formula	case	functional	remark	ω_harm [cm^-1]
α-cristobalite SiO2(101) with 4.9 single silanols per nm²	band of the rock of CH2 bonded to C and Si (mixed with the antisymmetric Si-O stretch of O bonded to C and Si; one mode per cell) at the reacting site after the step O-H* + Si(nPr)(OMe)3 → O-Si(nPr)(OMe)2* + MeOH, 1.6 nm² cell	rev-vdW-DF2	such values missed their lab check in r2SCAN+rVV10; the product may have lower forms; less sure, as it couples to atoms that were held	692